According to PET-OMat-S (machine-learned potential), the (111) surface plane of cubic CuAl₃ (Pm-3m, #221) (4.5 Å thick film) has a surface energy σ of 0.7 J/m^2.
At the PET-OMat-S+D3(BJ) (machine-learned potential) level, the (11-20) surface of Cs2O (R-3m) (8.5 Å film) shows a surface energy σ of 0.3 J/m^2.
At the DFT-r2SCAN level, the (010) surface plane of monoclinic Ag₂InSn (P2₁/m, #11) (9.8 Å thick film) (remark: doubtful: it includes the strain energy of another functional's geometry) shows a surface energy σ of 0.5 J/m^2.
At the MACE-MPA-0 (machine-learned potential) level, the (010) surface of monoclinic Li2ZrO3 (C2/c) (4.5 Å film) shows a surface energy σ of 2.3 J/m^2.
At the DFT-PBEsol level, the (110) surface plane of orthorhombic Ti₂TaAl₃ (Pmmm, #47) (6.9 Å thick film) shows a surface energy σ of 2.0 J/m^2.
According to PW91, the (11-20) surface plane of rhombohedral SrCaSTe (R3m, #160) (8.8 Å thick film) (remark: doubtful: it includes the strain energy of another functional's geometry) has a surface energy σ of 0.7 J/m^2.
According to DFT-PBEsol, the (100) surface plane of orthorhombic IrNiGaBi (Pmn2₁, #31) (5.9 Å thick film) has a surface energy σ of 1.2 J/m^2.
At the DFT-PBE level, the (100) surface plane of monoclinic NiFe (C2/m, #12) (16.5 Å thick film) shows a surface energy σ of 1.9 J/m^2.
According to PET-MAD-S 1.6 (machine-learned potential), the (001) surface plane of rock salt ScN (Fm-3m, #225) (18.1 Å thick film) has a surface energy σ of 1.5 J/m^2.
At the DFT-r2SCAN level, the (100) surface plane of tetragonal Hf₄CN₂ (I4/mmm, #139) (8.9 Å thick film) (remark: doubtful: it includes the strain energy of another functional's geometry) shows a surface energy σ of 1.7 J/m^2.
According to DFT-PBEsol, the (10-10) surface plane of hexagonal close-packed Y (9.3 Å thick film) has a surface energy σ of 1.1 J/m^2.
According to DFT-PBE, the (010) surface of TaTiO4 (Cmmm) (3.4 Å film) has a surface energy σ of 0.8 J/m^2.